Simulation summary

4-monolayer-thick WSe2 film with AbA BcB CaC BcB stacking order, stacking listed bottom to top, anions in uppercase / optB86b-vdW (remark: not checked against measurements; sensitive to the choice of valence shells) / interlayer binding energy (per interface): 24.80 meV/Å²
a 6-layer stack of BN in Ab Bc Ca Ab Ca Bc stacking, sites lettered from the bottom, anions in capitals / DFT (LDA) (remark: not checked against measurements; the LDA lacks long-range dispersion) / interlayer binding energy (per interface): 10.27 meV/Å²
monolayer GaSe on a polar monolayer of α-In2Se3-type Ga2Se3, 1×1 on 1×1 cells, the polar layer strained to fit, the polar layer's dipole away from GaSe, which lies on its sixfold side / optB86b-vdW (remark: not checked against measurements; sensitive to the choice of valence shells) / interlayer binding energy: 19.97 meV/Å² / interlayer spacing between the facing atomic planes: 3.120 Å
4-layer stack of H-MoTe2 in AbA BaB AcA CaC stacking, stacking listed bottom to top, anions in uppercase / optB86b-vdW (remark: not checked against measurements; sensitive to the choice of valence shells) / interlayer binding energy (per interface): 25.73 meV/Å²